DFT results

A neutral Cl vacancy (4-fold site) in CsPb2Cl5 (Immm) (32-atom cell, from the pure elements) was studied in r²SCAN, where its defect formation energy equals 3.5 eV.
Neutral Pt on the Si site ($\mathrm{Pt_{Si}}$) in CaGePt$_2$Si (P4/nmm) (relative to the pure elements, supercell of 30 atoms) was studied in PET-MAD-S 1.6 (machine-learned potential), where its defect formation energy equals 1.4 eV.